BLYP gives NaLi2TaO4 in C2/m (remark: doubtful: the cell and its end members may not have kept one structure) an enthalpy of mixing ΔH_mix from the C2/m end members Li3TaO4 and Na3TaO4 of 16.12 meV atom⁻¹.